PBEsol predicts that triclinic In2Al4N3P3 in P1, triclinic has a density of states within about 0.4 eV of the Fermi level of 0.130 states/eV per atom.
PBEsol gives monoclinic Ga12Te5SeS4 in P2/m, monoclinic a density of states within about 0.4 eV of the Fermi level of 0.344 states/eV per atom and an energy of mixing from Ga6Se3S2 and Ga6Te3S2 in the R-3m structure of 6.157 meV/atom.